First-principles data

LAK run on La7Al in Fm-3m finished: density of states within about 0.2 eV of the Fermi level = 1.308 states/eV per atom
LDA run on Al3 Cu2 Ni1 Zr3 in No. 189 finished: density of states within about 0.2 eV of the Fermi level = 0.522 states/eV per atom
r²SCAN run on Al4 Po2 Se3 in No. 12 finished: density of states within about 0.2 eV of the Fermi level = 0.262 states/eV per atom
optB88-vdW run on As1 Ba1 H1 Hg1 in No. 129 finished: density of states within about 0.2 eV of the Fermi level = 0.134 states/eV per atom
LDA run on RhPt2Sn in P4/mmm finished: density of states within about 0.2 eV of the Fermi level = 0.615 states/eV per atom, mean Fermi velocity = 3.154 10⁵ m/s
OFR2 run on Ga1 Rh1 Sr1 in No. 129, biaxial ε∥ = -1.5%, (001) plane finished: density of states within about 0.2 eV of the Fermi level = 0.349 states/eV per atom, energy relative to the unstrained cell = 4.874 meV/atom, mean in-plane stress, positive in tension = -1.808 GPa
GGA-PBEsol run on 1T-palladium diselenide, applied [0001]–[11̄00] shear of +2.25% finished: density of states within about 0.2 eV of the Fermi level = 0.398 states/eV per atom, mean Fermi velocity = 5.827 10⁵ m/s, energy relative to the unstrained cell = 0.512 meV/atom, shear stress = 0.484 GPa
HSE run on Mo1 N1 Nb1 in No. 129, biaxial ε∥ = -1%, (001) plane finished: density of states within about 0.2 eV of the Fermi level = 0.228 states/eV per atom, energy relative to the unstrained cell = 5.188 meV/atom, mean in-plane stress, positive in tension = -7.364 GPa